Calculated properties

crystal & space group & method & ΔH_f [eV per atom] \\
\hline
C7Si5 & P3m1, trigonal & DFT (PBEsol) & 0.41 \\
zirconium titanium nitride ZrTi4N5 & R-3m, rhombohedral & PET-OMAD-S (machine-learned potential) & -1.94 \\